Compound & Space group & Method & Mean atomic volume [A^3/atom] \\
\hline
Ag2ZnAlTe4 & Aem2 & PET-OMat-S (machine-learned potential) & 31.1 \\